First-principles data

At the VASP (PBE) level, Au-doped Cu (dilute limit, −1.5 GPa, 410 °C) (remark: positive pressure is hydrostatic tension) shows a solute relaxation volume Ω_rel of 7.40 Å^3, an attempt frequency ν0 of 2.25 THz, a solute tracer diffusion activation energy of 1.85 eV and a log10 of the solute diffusion coefficient in cm²/s of -15.96.
At the DFT code (LDA) level, Sb impurity in Cu at 200 °C shows a solute relaxation volume Ω_rel of 11.0 Å^3, an attempt frequency ν0 of 3.57 THz, a solute tracer diffusion activation energy of 1.66 eV and a log10 of the solute diffusion coefficient in cm²/s of -19.73.